DFT-r2SCAN predicts that NbRuRhZn (space group #216) has a per-atom electron population of the occupied Nb(4d) states of 4.1, a centre of gravity of the occupied Nb 4d states with respect to the Fermi energy of -3.53 eV, a per-atom electron population of the occupied Ru(4d) states of 7.5, a centre of gravity of the occupied Ru 4d states with respect to the Fermi energy of -2.75 eV, a per-atom electron population of the occupied Rh(4d) states of 8.3 and a centre of gravity of the occupied Rh 4d states with respect to the Fermi energy of -3.45 eV.

DFT-HSE06 gives Na4NiF6 (space group #167) a computed smallest direct gap of 6.52 eV.

DFT-r2SCAN gives La4NiB14 (space group #128) a mean atomic volume of 12 Å3/atom.

DFT-r2SCAN gives Sc4AgAl3 (space group #139) a real permittivity ε′ at 633 nm of -2.7 and an imaginary part of the dielectric constant at a wavelength of 633 nm of 22.

DFT-r2SCAN gives CaRh2Ge2 (space group I4/mmm) a mean atoms-in-molecules (AIM) basin volume for Ca of 13.5 Å^3, a mean atoms-in-molecules (AIM) basin volume for Rh of 19.6 Å^3 and a mean atoms-in-molecules (AIM) basin volume for Ge of 18.3 Å^3.

r2SCAN shifted to the HSE06 gap predicts that Cr4O2SeS (space group #6) has a refractive index in the long-wavelength limit of 2.97, an ε∞ of 8.83, a RI at 589 nm of 3.84, an optical birefringence (λ → ∞) of 0.199, an optical anisotropy Δn (589 nm) of 1.011 and an absorption threshold for vertical transitions at α = 1 μm⁻¹ of 2.10 eV.

r2SCAN+U+rVV10 predicts that CdFe2I2Br6 (space group #147) has a valence-band separation Ev1 − Ev2 within the VBM spin channel of 0.36 eV.

DFT-r2SCAN gives Sr2BiMgO6 (space group #14) a mean atomic volume of 14 Å3/atom.

DFT-r2SCAN gives Rb2SrV4O12 (space group #125) a mean atoms-in-molecules (AIM) basin volume for Rb of 25.8 Å^3, a mean atoms-in-molecules (AIM) basin volume for Sr of 16.9 Å^3, a mean atoms-in-molecules (AIM) basin volume for V of 7.8 Å^3 and a mean atoms-in-molecules (AIM) basin volume for O of 18.0 Å^3.

DFT-r2SCAN predicts that Ba3Sc2(PO4)4 (space group P21/c) has a K/μ of 1.45, a speed of longitudinal sound waves of 5.17 km/s, a transverse wave speed cT of 3.10 km/s, a Debye sound velocity vD of 3.43 km/s, a Debye characteristic temperature of 421 K and a minimum lattice thermal conductivity of 1.1 W/m-K.

DFT-r2SCAN predicts that BiPd2O4 (space group I41/a) has a size of the O NMR quadrupolar coupling CQ of 2.83 MHz and a highest zero-field quadrupole resonance frequency of the O nuclei of 0.769 MHz.

DFT-r2SCAN predicts that Zr4Ta3 (space group P6/mmm) has an interband imaginary permittivity ε″ at 0.5 eV of 111, an interband imaginary permittivity ε″ at 0.75 eV of 76, an interband imaginary permittivity ε″ at 1 eV of 58, an interband imaginary permittivity ε″ at 1.25 eV of 35, an interband imaginary permittivity ε″ at 1.5 eV of 30 and an interband imaginary permittivity ε″ at 2 eV of 27.

r2SCAN+rVV10 gives the 121Sb Mössbauer spectrum of YSb2 (space group #12) a mean isomer shift δ with respect to InSb of -0.43 mm/s.

DFT-r2SCAN gives Y3Rh4P4 (space group Immm) a CIE L* of 74, an a* of -1, a CIE b* of 0.00 and a colour coordinate C* (CIELAB) of 1.

DFT-r2SCAN predicts that ScRhIrIn (space group #216) has a real permittivity ε′ at 633 nm of -2.5 and an imaginary part of the dielectric constant at a wavelength of 633 nm of 13.

DFT-r2SCAN gives Cr2Mn3Ga (space group P4/mmm) a reflectivity (450 nm) of 44 %, a reflectivity (550 nm) of 43 %, a reflectivity (633 nm) of 48 % and a reflectivity (650 nm) of 50 %.

DFT-r2SCAN predicts that Sc6IrBi2 (space group P-62m) has a mean atoms-in-molecules (AIM) basin volume for Sc of 13.9 Å^3, a mean atoms-in-molecules (AIM) basin volume for Ir of 41.9 Å^3 and a mean atoms-in-molecules (AIM) basin volume for Bi of 42.2 Å^3.

r2SCAN+rVV10 predicts that La4FeCl5 (space group #12) has an orbital-resolved DOS at EF for La 5d (eV⁻¹ per La atom) of 0.23, an orbital-resolved DOS at EF for La 4f (eV⁻¹ per La atom) of 0.040, an orbital-resolved DOS at EF for Fe 3d (eV⁻¹ per Fe atom) of 0.093 and an orbital-resolved DOS at EF for Cl 3p (eV⁻¹ per Cl atom) of 0.005.

r2SCAN+rVV10 predicts that CsLiSnCl6 (space group #149) has a computed band-gap energy of 3.6 eV.

r2SCAN+rVV10 predicts that RbGeSbTe3 (space group #11) has a VBM-referenced center of mass of the occupied Sb 5s partial DOS of -8.53 eV, a per-atom electron population of the occupied Sb(5p) states of 2.6, a per-atom electron population of the occupied Te(5s) states of 1.8, a VBM-referenced center of mass of the occupied Te 5s partial DOS of -10.88 eV, a per-atom electron population of the occupied Te(5p) states of 4.4 and a VBM-referenced center of mass of the occupied Te 5p partial DOS of -2.28 eV.

DFT-r2SCAN gives Na2HfS3 (space group #12) a density-of-states mass of conduction electrons of 0.84 m_e, an effective DOS Nc (T = 300 K) of 1.9e+19 per cm³, an energy separation to the next conduction band of 0.27 eV, a hole mass of 0.97 m_e, a hole density-of-states effective mass of 1.5 m_e and an effective density of states in the valence band at room temperature of 4.7e+19 per cm³.

DFT-r2SCAN gives Sc2Fe3Ge (space group P63/mmc) a CIE L* of 79, an a* of 1, a CIE b* of 1 and a colour coordinate C* (CIELAB) of 1.

DFT-r2SCAN predicts that SrPtGeSi2 (space group #107) has a mean Bader charge on strontium atoms of 1.40 e, a mean Bader charge on platinum atoms of -1.78 e, a mean Bader charge on germanium atoms of -0.43 e and a mean Bader charge on silicon atoms of 0.41 e.

DFT-r2SCAN gives Mn4SnSe8 (space group R-3m) an abs(m_spin) on Se (SOC) of 0.15 Bohr magnetons and a total spin magnetic moment with spin-orbit coupling of 14.05 μB per formula unit.